{"formula": "Zn2SSe", "sg": "R3m", "case": "As replacing Se (As_Se), 1 out of 7", "xc": "PBE", "cell length a [Å]": 3.931, "c-axis lattice parameter [Å]": 19.50, "average bond length at the dopant site (4 nearest neighbors) [Å]": 2.411, "relative variation of the volume per atom [%]": -0.193}
{"formula": "As4S3Se3", "case": "ultrathin sheet", "xc": "PBE", "cell length a [Å]": 3.685, "lattice parameter b [Å]": 9.500, "distance between the outermost atomic planes [Å]": 5.748}
{"formula": "Ge2Si", "sg": "Pm", "xc": "r2SCAN", "cell length a [Å]": 5.580, "lattice parameter b [Å]": 3.954, "c-axis lattice parameter [Å]": 11.84}
{"formula": "NiRhAs", "sg": "P4/nmm", "xc": "PBEsol", "cell length a [Å]": 3.557, "c-axis lattice parameter [Å]": 6.108, "ρ [g cm⁻³]": 10.17, "mean distance to the closest neighbouring atom [Å]": 2.354, "separation of the closest pair of atoms [Å]": 2.351, "experiment": "a = 3.565, c = 6.161 Å (tetragonal, Cu2Sb type), density 10.19 g/cm³ (zaccariniite, Cu2Sb type, calculated from X-ray cell)"}